orthorhombic BaSrAu2As2 [No. 58], (211) surface
functional: r2SCAN+rVV10
valence band maximum below the vacuum level: 3.3 eV